Simulation summary

Calculations on Al$_2$ZnGeO$_6$ (space group R3) with BLYP yield a calculated band gap E$_g$ of 3.05 eV. Calculations on ordered Si$_{0.75}$Ge$_{0.25}$S$_{1.5}$Se$_{0.5}$ (space group P1) with DSH yield a calculated band gap E$_g$ of 3.98 eV. Calculations on PbLu$_2$Br$_2$ (space group R-3m) with HISS yield a calculated band gap E$_g$ of 0.41 eV. Calculations on BaCsSb (space group P4/nmm) with DD-RSH-CAM yield a calculated band gap E$_g$ of 1.78 eV. Calculations on hcp gold (uniaxial ε_[11-20] = +1%, ε$_⊥$ = 0) with PBEsol yield a calculated band gap E$_g$ of 0.00 eV. Experimentally, unstrained Au (Fm-3m) has a band gap of 0 eV (a metal, no gap). Calculations on ordered LiBeP$_{0.5}$As$_{0.5}$ (space group P-6m2) with HSE06 yield a calculated band gap E$_g$ of 1.93 eV. With PBEsol+SOC, we obtain for NaKSe (space group P4/nmm) a calculated band gap E$_g$ of 1.27 eV. Calculations on ordered Ga$_{0.8}$Al$_{0.2}$Sb (space group I-4) with HSE06 yield a calculated band gap E$_g$ of 1.05 eV. Experimentally, Ga0.8Al0.2Sb (alloy, F-43m) has a band gap of 0.94 eV (300 K, cast ingot, p-type 8.6e17 to 2.8e18 cm-3, optical). Calculations on IrHfLiGe (space group F-43m) with HSE06 yield a calculated band gap E$_g$ of 1.90 eV. Calculations on WRu2Zn (space group Fm-3m) (at 10 GPa) with HISS yield a calculated band gap E$_g$ of 0.00 eV. With GW (G₀W₀@r2SCAN), we obtain for Na$_3$SbTe$_3$ (space group R3m) a calculated band gap E$_g$ of 1.42 eV. With sX-LDA, we obtain for BaLiOH (space group P4/nmm) a calculated band gap E$_g$ of 2.83 eV.